Computed values

Q: What does r2SCAN give for SrCdSn in P63mc?
A: The density is 6.03 g/cm3, the cohesive energy of the solid is 2.67 eV atom⁻¹ and the total DOS at the Fermi energy is 0.051 per eV per atom.

Task: estimate the r2SCAN result for monoclinic LuSeO3F in P21/m.
Answer: heat of formation -2.54 eV atom⁻¹

Task: estimate the r2SCAN result for NdPd2Ag5 in I4/mmm.
Answer: atomic volume 18.2 Å³ per atom

Task: estimate the PBE result for trigonal Mg2SF2 in P-3m1.
Answer: heat of formation -2.55 eV atom⁻¹